{"formula": "α-cristobalite SiO2(101) with 4.9 single silanols per nm²", "case": "surface O atom (bonded to Si, and to Si of the adsorbate; level with the adsorbate-free surface's top heavy atom) beside the adsorbed product of the step O-Si(SiCl3)Cl2* + NH3 → O-Si(SiCl3)Cl(NH2)* + HCl (earlier: Si2Cl6 binds at O-H and loses Cl as HCl; SiCl3 = trichlorosilyl), coverage 0.61 per nm²", "xc": "r2SCAN+rVV10", "remark": "the product may have lower forms", "bond length O-Si [Å]": 1.61, "bond length O-Si (to the adsorbate) [Å]": 1.60}